Calculated properties

Formula  Space group  System  Theory  Remark  Result  experiment
SnPtTe4  -  film, in (110) orientation,, about 11 Å thick ({100} on the underlying cubic axes), with Hf for the outermost Pt  DFT-PBEsol  -  calculated min. direct gap 0.337 eV  -
calcite-type GaBO3  -  neutral missing B atom, 40-atom cell  HSE06@PBE  -  calculated largest eigenvalue gap in the neighborhood of the Fermi level 3.183 eV; calculated gap between the highest occupied and lowest unoccupied levels 0.916 eV; total spin magnetic moment of the cell 3 Bohr magnetons; largest atomic spin magnetic moment 0.519 Bohr magnetons  -
TiMo3Al2C2  P3m1  N substituting for C (next to 3 Mo and 3 Ti), 1 in 8  DFT-PBE  -  DOS within ~0.4 eV of E_F 0.455 states/eV per atom  -
AlInGa2Zn2O8  C2/m  -  PBE+U  -  transverse elastic wave velocity in the polycrystal 3.644 km/s; Debye temperature from elastic constants 542.1 K  -
Pb2ZrNbO6  Fm-3m  -  DFT (LDA)  doubtful: it includes the strain energy of another functional's geometry  formation energy -2.53 eV/atom  -
SiO2  Pna2_1  -  SevenNet-0 (machine-learned potential)  -  formation energy -2.85 eV/atom  SiO2 (alpha quartz, P3121): formation enthalpy = -910.94 kJ/mol, or -3.1471 eV/atom
PtPd3Ni2Si3(010) surface  Amm2  15.8 Å film  DFT-PBEsol  -  DOS within ~0.2 eV of E_F 0.288 states/eV per atom  -
CdAl2S4  C2  -  mBJ  doubtful  reciprocal of the direction-averaged inverse hole effective mass 2.109 m0  -